First-principles data

Q: What does r2SCAN give for InAlPAs (Pmm2)?
A: The theoretical band gap is 1.34 eV.